Calculated properties

At the DFT (r2SCAN) level, thortveitite-type Cd2V2O7 shows an enthalpy of formation of -2.17 eV/atom.

According to DFT (r2SCAN), Ba2ZnWO6 (Fm-3m) has an enthalpy of formation of -2.71 eV/atom.

At the DFT (r2SCAN) level, Na2NbF6 (P4_2/mnm) shows an enthalpy of formation of -3.21 eV/atom.

According to DFT (r2SCAN), Mn2Ru(CN)6 (P-31m) has an enthalpy of formation of -0.02 eV/atom.

According to DFT (r2SCAN), AgCuPO4 (P2_1/c) has an enthalpy of formation of -1.50 eV/atom.

At the DFT (r2SCAN) level, BaAgB3S6 (Cc) shows an enthalpy of formation of -0.88 eV/atom.

According to DFT (r2SCAN), Yb2O2(CN2) (P-3m1) has an enthalpy of formation of -2.08 eV/atom.

According to r2SCAN+rVV10, BiTeSe (C2/m) has an enthalpy of formation of -0.28 eV/atom.